Calculated properties

compound	case	theory	remark	decadic logarithm of the forward rate coefficient in s⁻¹ at 200 °C	decadic logarithm of the forward rate coefficient in s⁻¹ at 300 °C	decadic logarithm of the forward rate coefficient in s⁻¹ at 400 °C
reaction RuCp2* → Ru(Cp)* + (Cp)* on Ru(0001) precovered with 7.5 CO per nm²	cell cross-section 1.59 nm^2	harmonic transition-state theory on r2SCAN+rVV10//rev-vdW-DF2	the same calculation in rev-vdW-DF2 missed its lab check on clean surfaces' barriers; DFT didn't follow the whole path; may be too fast, as any rise to the separated fragments isn't counted	0.7	2.8	4.3
decomposition step of surface-bound cyclic CH(CH₃)CH₂CH₂CH₂CH₂ to cyclic C(CH₃)CH₂CH₂CH₂CH₂ plus adsorbed H on Ir(100)	-	harmonic transition-state theory on RPBE//rev-vdW-DF2	the reactant is unbound in this method, so this means little	3.6	5.1	6.2